DFT results

anatase TiO2 with 2 B for Ti and 1 O vacancy in 12 formula units, lowest arrangement found, stress-free, space group P1 / r²SCAN+rVV10 (remark: not checked against measurements) / mean distance between boron and its coordinating neighbours 1.374 Å / shortest B bond length 1.335 Å / effective number of nearest neighbors around B 2.9 / largest deviation of B from its ideal lattice site 1.17 Å / mean distance between titanium and its coordinating neighbours 1.919 Å / shortest Ti bond length 1.738 Å